1. PtS (space group P42/mmc): GFN1-xTB (tight binding) (remark: doubtful: it relaxed to a cell whose proportions differ from the given one's by over 8%) computed energy band gap 0.00 eV [expt.: optical gap = 0.8 eV (298 K)]
2. InAlO3 (space group #155), under biaxial strain of +1.6% in the (11-20) plane, other dimensions fixed: HSE06@PBE computed energy band gap 3.91 eV
3. ScYGa2N4 (space group #160): DFT (PBEsol) computed energy band gap 0.68 eV
4. Mo2SSe3, sheet, +1.5% biaxial strain in its plane: PBE+rVV10L computed energy band gap 1.47 eV
5. Hf3ZrO8 (space group P-4m2): GW (G0W0 from PBE) computed energy band gap 6.10 eV
6. Hf2ZrCN2 (space group #5), ordered C2 structure: PW91 computed energy band gap 0.00 eV
7. SbNiS3 (space group C2/m), at 3 GPa: DFT-LDA computed energy band gap 0.00 eV
8. CaF2-type NiSi2, uniaxial strain ε = -2% along [110]: DFT (PBEsol) computed energy band gap 0.00 eV